Computed values

1. β-trisilicon tetranitride, vacant Si site complexed with a vacant N site, charge -1, on the N site with 3 Si at 1.73 Å and the N site with 3 Si at 1.73 to 1.74 Å, atom: N with 2 Si at 1.63 Å, 1.8 Å from the defect: r2SCAN (remark: the vacancy's electrons may be shared out unevenly) net Bader charge on N in the ground state -2.23 e, Δq_Bader(N) relative to the pristine bulk 0.08 e
2. clean (100)-oriented TiN surface, N atom (bonded to 2 C and Hf, and to Ti of the surface; N-C 1.46 to 1.47 Å, N-Hf 2.20 Å, N-surface Ti 2.29 Å; one of 2 alike) of intact adsorbed Hf(NMe2)4, coverage = 0.86/nm2: r²SCAN on r²SCAN+rVV10 geometries N Bader charge (ground state) -1.29 e